First-principles data

| formula | symmetry | method | interband ε2 (3 eV) | interband ε2 (5 eV) |
|---|---|---|---|---|
| WFe4Ni | F-43m | r2SCAN | 24 | 10 |